compound	space group	case	functional	net spin moment of the cell [μB]	largest spin moment on one atom [μB]
ordered In0.25Al0.75P	Pm	neutral In-on-P antisite (InP) (site 1 of 4), 32-site supercell	WC	1.96	0.534